First-principles data

- gaseous Mg(SiMe3)2, name: bis(trimethylsilyl)magnesium: ωB97M-V//ωB97X-D3(BJ) ΔE for cation relaxation from the neutral equilibrium structure -0.55 eV